Computed values

* SnGe2S5Se, 2D sheet: revPBE (remark: doubtful: it includes the strain energy of another functional's geometry) mixing energy relative to isostructural Sn3S5Se and Ge3S5Se sheets 10.62 meV/atom